Simulation summary

formula, space group, system, functional, remark, formation energy [eV]
LaNi4Au, P-6m2, "neutral Ni vacancy (8-fold site), 36-atom cell, from the pure elements", PET-OMat-S (machine-learned potential), -, 1.07
As4 In7 P1 Sb2, "R3m, #160", "neutral indium antisite on the arsenic site (InAs) (site 4 of 4), 42-atom cell, from the pure elements", OFR2, doubtful: it includes the strain energy of another functional's geometry, 2.05
Br4 Na2 Sn1, "Cmmm, #65", "neutral tin self-interstitial (Sn_i), 28-atom cell, from the pure elements", HSE06 hybrid DFT, -, 2.07
In4 Ta1 Ti5, "P4/mmm, #123", "neutral tantalum vacancy (VTa), 40-atom cell, from the pure elements", r2SCAN meta-GGA, -, 2.42
Au2 Ca1 Ga4 Y1, "Amm2, #38", "neutral gold antisite on the calcium site (AuCa), 32-atom cell, from the pure elements", PET-OMat-S (machine-learned potential), -, 2.04
Al5 Ga3 Sb8, "R3m, #160", "neutral antimony self-interstitial (Sb_i), 48-atom cell, from the pure elements", r2SCAN+D3(BJ)-ATM, -, 3.41
Ag2 Na1 P1 S4, "I-42m, #121", "neutral silver vacancy (VAg), 32-atom cell, from the pure elements", r2SCAN-L, doubtful: it includes the strain energy of another functional's geometry, 0.59
Al2 Fe3 Si1, "P63/mmc, #194", "neutral aluminum vacancy (VAl), 36-atom cell, from the pure elements", HSE06 hybrid DFT, doubtful: it includes the strain energy of another functional's geometry, 2.96
Al1 Sb1 Se4, "C2/m, #12", "neutral antimony vacancy (VSb), 36-atom cell, from the pure elements", HSE06+D3(BJ), doubtful: it includes the strain energy of another functional's geometry, 3.06
In2 Mg1 Po4, "I-4, #82", "neutral indium vacancy (VIn) (site 2 of 2), 35-atom cell, from the pure elements", PET-MAD-S 1.6 (machine-learned potential), -, 2.18
Be1 Cd1 Te3 Zn1, "P3m1, #156", "neutral tellurium antisite on the cadmium site (TeCd), 24-atom cell, from the pure elements", HSE06 hybrid DFT, -, 2.69
NbSeO5, P1, "neutral O vacancy (site 10 of 10), 28-atom cell, from the pure elements", GGA-PBEsol, -, 0.57
Ag1 Bi1 O1 Se1, "P4/nmm, #129", "neutral selenium vacancy (VSe), 32-atom cell, from the pure elements", r2SCAN meta-GGA, -, 1.82
La1 Ni3 Zn2, "P6/mmm, #191", "neutral zinc antisite on the lanthanum site (ZnLa), 36-atom cell, from the pure elements", GGA-PBEsol, -, 0.98
Ge1 Te2 Y3, "P-3m1, #164", "neutral hydrogen interstitial (H_i), 24-atom cell, from the pure elements", HSE06 hybrid DFT, doubtful: it includes the strain energy of another functional's geometry, 0.03
Hf1 Mg2 Pd9, "P4/mmm, #123", "neutral palladium vacancy (VPd) (site 2 of 4), 48-atom cell, from the pure elements", PET-MAD-S 1.6 (machine-learned potential), -, 1.40
F7 Fr1 Y2, "Cmmm, #65", "neutral yttrium self-interstitial (Y_i), 30-atom cell, from the pure elements", MS-PBEl, doubtful: it includes the strain energy of another functional's geometry, 4.86
Re1 S2 Se6 W3, "Pm, #6", "neutral tungsten vacancy (VW) (site 1 of 3), 24-atom cell, from the pure elements", vdW-DF3-opt1, doubtful: it includes the strain energy of another functional's geometry, 4.79
Ta3In, Pm-3n, "neutral Ta-on-In antisite, 32-atom cell, Ta-rich", rev-vdW-DF2, doubtful: it includes the strain energy of another functional's geometry, -0.82
MgHf4InN2, P-6m2, "neutral Hf-on-In antisite, 32-atom cell, from the pure elements", SevenNet-l3i5 (machine-learned potential), -, 0.68
Bi1 In1 Ti6, "Amm2, #38", "neutral bismuth vacancy (VBi), 32-atom cell, from the pure elements", r2SCAN meta-GGA, -, 3.76
SrMgZn, P31m, "neutral Mg interstitial, 27-atom cell, from the pure elements", HSE06 hybrid DFT, doubtful: it includes the strain energy of another functional's geometry, 1.44
Hf1 Mg2 O4, "Fd-3m, #227", "neutral hafnium vacancy (VHf), 28-atom cell, from the pure elements", HSE06 hybrid DFT, doubtful: it includes the strain energy of another functional's geometry, 14.83
Ca5 Sr3, "R-3m, #166", "neutral strontium vacancy (VSr) (next to 12 Sr), 32-atom cell, Ca-rich", HSE06 hybrid DFT, doubtful: it includes the strain energy of another functional's geometry, 0.98